DFT results

compound, symmetry, method, density [g/cm³], energy above competing phases [meV/atom], cohesive energy [eV/atom], experimental value
beta-Na2S2, P63/mmc, DFT (r2SCAN), 2.08, -16, 3.02, "density 2.05 g/cm³ (β, Li2O2 type)"